DFT results

| Crystal | Symmetry | Functional | Calculated Eg [eV] |
|---|---|---|---|
| tetragonal La2YAlN | P4/mmm | HSE | 0.00 |